First-principles data

DD-PBE0 on HSE06 geometries run on silicon, Ni on a lattice site, charge -2, spin 1, about C3v symmetry, nucleus: Si with 4 Si at 2.33 to 2.36 Å, 3.75 Å from the atom with the most spin, mean of 3 alike (remark: the isotropic part lacks core polarization) finished: ²⁹Si a_iso = -10.7 MHz, silicon-29 dipolar hyperfine coupling constant (A∥ − A_iso)/2 = -1.50 MHz
r2SCAN on HSE06 geometries run on 4H-SiC (P63mc), vacancy of C next to a vacancy of C, 4H polytype, charge +1, spin 1/2, on the hexagonal site of C and the quasi-cubic site of C, about Cs symmetry, nucleus: Si with 4 C at 1.88 to 1.92 Å, 3.09 Å from the atom with the most spin, mean of 2 alike (remark: the isotropic part lacks core polarization) finished: ²⁹Si a_iso = -8.41 MHz, silicon-29 dipolar hyperfine coupling constant (A∥ − A_iso)/2 = -0.95 MHz
r2SCAN on HSE06 geometries run on beta-silicon nitride, pair made of a N monovacancy and a C-on-Si substitution, charge -2, spin 1/2, on the N site with 3 Si at a mean 1.74 Å, about C1 symmetry, nucleus: Si with 3 N at 1.80 to 2.03 Å and 1 C at 1.97 Å, 1.97 Å from the atom with the most spin (remark: the isotropic part lacks core polarization) finished: ²⁹Si a_iso = -32.0 MHz, silicon-29 dipolar hyperfine coupling constant (A∥ − A_iso)/2 = 2.28 MHz
r2SCAN on HSE06 geometries run on disilicon dinitride oxide (Cmc2_1), B-on-Si substitution, charge +1, spin 1, about C1 symmetry, nucleus: Si with 1 O at 1.61 Å and 3 N at 1.69 to 1.80 Å, 4.28 Å from the atom with the most spin (remark: the isotropic part lacks core polarization) finished: ²⁹Si a_iso = 11.4 MHz, silicon-29 dipolar hyperfine coupling constant (A∥ − A_iso)/2 = -0.14 MHz
PBEsol on HSE06 geometries run on low quartz (silica), pair made of interstitial H and a Si monovacancy, charge +1, spin 1, about C1 symmetry, nucleus: Si with 4 O at 1.57 to 1.80 Å, part of the defect, 3.48 Å from the atom with the most spin (remark: the isotropic part lacks core polarization) finished: ²⁹Si a_iso = 0.13 MHz, silicon-29 dipolar hyperfine coupling constant (A∥ − A_iso)/2 = -0.44 MHz
PBEsol on HSE06 geometries run on zinc blende GeSi, Si monovacancy, an ordered alloy, charge +1, spin 1/2, about C3v symmetry, nucleus: Si with 4 Ge at 2.40 Å, 4.68 Å from the atom with the most spin, mean of 3 alike (remark: sensitive to the k-mesh; the isotropic part lacks core polarization) finished: ²⁹Si a_iso = 1.68 MHz, silicon-29 dipolar hyperfine coupling constant (A∥ − A_iso)/2 = -0.51 MHz